First-principles data

tetragonal LiBa$_{2}$BiO [P4/mmm, tetragonal] / r2SCAN+rVV10 / magnetization M 0.0 Bohr magnetons per atom
orthorhombic ScGaAl$_{2}$O$_{6}$ [Pna2$_{1}$, orthorhombic] / DFT-r2SCAN / magnetization M 0.0 Bohr magnetons per atom
monoclinic ZrNb$_{2}$O$_{7}$ [Cm, monoclinic] / r2SCAN+rVV10 / magnetization M 0.0 Bohr magnetons per atom
monoclinic SnNb$_{2}$O$_{7}$ [C2/c, monoclinic] / r2SCAN+rVV10 / magnetization M 0.0 Bohr magnetons per atom
cubic Nb$_{6}$InBi [Pm-3, cubic] / r2SCAN+rVV10 / magnetization M 0.1 Bohr magnetons per atom
trigonal CuZrS$_{2}$ [P3m1, trigonal] / DFT-r2SCAN / magnetization M 0.0 Bohr magnetons per atom
rhombohedral Mg$_{3}$IrO$_{6}$ [R3, rhombohedral] / DFT-r2SCAN (remark: the magnetic order is undecided) / magnetization M 0.0 Bohr magnetons per atom
orthorhombic ZrRuP$_{2}$ [Cmc2$_{1}$, orthorhombic] / r2SCAN+rVV10 / magnetization M 0.0 Bohr magnetons per atom
rhombohedral TaNi$_{4}$CuZn$_{2}$Al$_{2}$ [R-3m, rhombohedral] / DFT-r2SCAN / magnetization M 0.0 Bohr magnetons per atom
trigonal RuB$_{3}$ [P-3m1, trigonal] / DFT-r2SCAN / magnetization M 0.0 Bohr magnetons per atom
cubic CoRu$_{2}$O$_{4}$ [Fd-3m, cubic] / r2SCAN+U (remark: the magnetic order is undecided) / magnetization M 0.3 Bohr magnetons per atom
triclinic Bi$_{2}$IrVTe$_{6}$ [P-1, triclinic] / r2SCAN+rVV10 (remark: the magnetic order is undecided) / magnetization M 0.2 Bohr magnetons per atom
triclinic La$_{2}$PdS$_{5}$ [P-1, triclinic] / r2SCAN+rVV10 / magnetization M 0.0 Bohr magnetons per atom
orthorhombic Be$_{2}$AlPN$_{4}$ [Pnma, orthorhombic] / DFT-r2SCAN / magnetization M 0.0 Bohr magnetons per atom
monoclinic BiZn$_{2}$RhO$_{5}$ [Cm, monoclinic] / r2SCAN+rVV10 / magnetization M 0.0 Bohr magnetons per atom
tetragonal KTl$_{3}$Co$_{8}$S$_{8}$ [P4/mmm, tetragonal] / DFT-r2SCAN / magnetization M 0.0 Bohr magnetons per atom
tetragonal Cu$_{2}$CrO$_{5}$ [I4$_{1}$/a, tetragonal] / r2SCAN+U / magnetization M 0.0 Bohr magnetons per atom
rhombohedral Rb$_{4}$K$_{2}$CdP$_{2}$Te [R-3m, rhombohedral] / DFT-r2SCAN / magnetization M 0.0 Bohr magnetons per atom
triclinic CrMoF$_{7}$ [P-1, triclinic] / r2SCAN+U+rVV10 (remark: the magnetic order is undecided) / magnetization M 0.1 Bohr magnetons per atom
monoclinic VCr$_{2}$CoAs$_{3}$ [C2/m, monoclinic] / r2SCAN+rVV10 / magnetization M 0.6 Bohr magnetons per atom
tetragonal CsLiF$_{2}$ [I4/mcm, tetragonal] / DFT-r2SCAN / magnetization M 0.0 Bohr magnetons per atom
monoclinic MnFe$_{3}$B$_{4}$ [Pm, monoclinic] / DFT-r2SCAN / magnetization M 1.1 Bohr magnetons per atom
Cu6FeAlRh6O15 [P3m1] / r2SCAN+U (remark: the magnetic order is undecided) / magnetization M 0.0 Bohr magnetons per atom
orthorhombic Mg$_{2}$CrBi [Pmma, orthorhombic] / r2SCAN+rVV10 / magnetization M 0.0 Bohr magnetons per atom